Calculated properties

According to ωB97M-V//ωB97X-D3(BJ), gaseous IrOI (name: iodooxoiridium) (remark: a ground state's spin is unsure; spin-contaminated) has a spin multiplicity of the lowest electronic state of 1.
At the transition-state theory on r²SCAN-D4//PBE0-D3(BJ) level, the gas-phase reaction SiH3(CH2SiMe3) → SiH2 + SiMe4 (remark: not checked against measurements) shows a log10 k∞ (s⁻¹) at 200 °C of -17.0, a log10 k∞ (s⁻¹) at 300 °C of -11.7 and a log10 k∞ (s⁻¹) at 400 °C of -7.9.
At the PBE0-D3(BJ)//ωB97X-D3(BJ) level, the gas-phase dissociation MgMe(OH) → Mg(OH) + CH3 (remark: not checked against measurements) shows a bond cleavage energy at 0 K of 2.59 eV.
At the HSE06 (partly with r²SCAN force constants) + T-matrix and Boltzmann transport level, a P interstitial defect (P<sub>i</sub>) in boron nitride [F-43m] (defect charge +1, concentration 1e20 cm⁻³, carrier-phonon scattering not included) (remark: the same calculation in r2SCAN missed its lab check on dopants that give free carriers; the defect's scattering is probably a little low) shows a k<sub>L</sub> (T = 300 K, boundary scattering length 20 nm) of 50.1 W m-1 K-1, a k<sub>L</sub> (T = 300 K, boundary scattering length 100 nm) of 104 W m-1 K-1 and a k<sub>L</sub> (T = 300 K, boundary scattering length 1000 nm) of 157 W m-1 K-1.
According to rev-vdW-DF2, CHC-covered Al/Ir-terminated IrAl(110) (supercell area of 1.02 nm²) has a work function of the adsorbate-covered surface at 3.9 per nm² of 4.18 eV, a Δq<sub>Bader</sub> per adsorbate (mean, negative for electron gain) at 3.9 nm⁻² of -1.13 e, a work function of the adsorbate-covered surface at 4.9 per nm² of 4.05 eV, a Δq<sub>Bader</sub> per adsorbate (mean, negative for electron gain) at 4.9 nm⁻² of -1.05 e, a work function of the adsorbate-covered surface at 5.9 per nm² of 3.89 eV and a Δq<sub>Bader</sub> per adsorbate (mean, negative for electron gain) at 5.9 nm⁻² of -1.00 e.
According to ωB97M-V//r²SCAN+rVV10, CoCp(CO)2 adsorbed on hydroxylated anatase TiO2(001), with 4.7 terminal OH per nm² (0.78 intact molecules per nm²) (remark: not checked against measurements; the real surface's reconstruction is left out) has an E<sub>ads</sub> (negative for stable adsorption) of -0.80 eV.
At the HSE06 (partly with r²SCAN force constants) + T-matrix and Boltzmann transport level, C on O's site in β-Ga2O3 [C2/m] (threefold (two tetrahedral Ga neighbors) O site, charge +4, C relaxed off the site, like an interstitial beside a vacancy, no free-carrier scattering, 1e20 defects/cm³) (remark: the same calculation in r2SCAN missed its lab check on dopants that give free carriers; the defect's scattering is probably a little low; rough, as an atom is too loosely held to be harmonic) shows a mean defect-induced phonon scattering rate at 1.5 THz of 78 ns⁻¹, a mean defect-induced phonon scattering rate at 2 THz of 120 ns⁻¹, a mean defect-induced phonon scattering rate at 3 THz of 260 ns⁻¹, a mean defect-induced phonon scattering rate at 4 THz of 260 ns⁻¹ and a mean defect-induced phonon scattering rate at 6 THz of 220 ns⁻¹.
At the optB88-vdW//r²SCAN+rVV10 level, the reaction C5H7N2* + H2 → IMe + H* at a full inhibitor layer of 1,3-dimethylimidazol-2-ylidene (bound by IMe → C5H7N2* + ½ H2; 2.6 per nm²) on bare Mo(110) (1.54 nm² cell) (remark: r2SCAN+rVV10 missed its lab check on layers' densities and losses; a lower path may exist; the saddle may be that of another motion) shows an activation energy E<sub>a</sub> referenced to the adsorbed state of 0.80 eV, an E<sub>TS</sub> relative to the separated reactants of 0.69 eV and a largest barrier from any local minimum along the path of 1.44 eV.